Co₇Ni₅ (Pmm2, #25) (+1% uniaxial strain parallel to [001]) was studied in HISS (remark: doubtful), where its atomic volume equals 12.1 Å3/atom.

NaSnF₂Cl (P2₁/m, #11) was studied in r2SCAN, where its atomic volume equals 19.0 Å3/atom.

Ni₅Li₂Sn (I4/mmm, #139) was studied in SevenNet-0 (machine-learned potential) (remark: doubtful: it relaxed to a cell whose proportions differ from the given one's by over 8%), where its G_Hill equals 42.12 GPa, its polycrystalline Young's modulus (Hill) equals 114.7 GPa, its elastic constant C11 equals 244.0 GPa, its elastic constant C12 equals 81.97 GPa, its elastic constant C13 equals 135.2 GPa and its elastic constant C33 equals 130.1 GPa.

Within r2SCAN, SrTiN₂O₈ (C2/c, #15) (under biaxial strain of -3.6% in the (100) plane, other dimensions fixed) (remark: doubtful) is found to have a directionally averaged hole effective mass (harmonic mean) of 1.490 m₀.

MgZn3Hg2Te6 (C2) was studied in PET-OMat-S (machine-learned potential), where its bulk modulus equals 37 GPa.

Fe₂CoGe (P4/mmm, #123) was studied in MACE-MPA-0 (machine-learned potential) (remark: without LO-TO splitting), where its highest phonon wavenumber at q = 0 (without LO–TO splitting) equals 272 cm-1.

ScMnRh₂ (P4/mmm, #123) was studied in PET-OMat-S (machine-learned potential), where its lowest zone-centre optic mode frequency (negative when imaginary) equals 117.3 cm-1.

C₁₆H₁₆N₂Te₄ (P-1, #2) was studied in HSE06+D3(BJ) (remark: doubtful: it includes the strain energy of another functional's geometry), where its ΔE_f equals 0.14 eV atom⁻¹.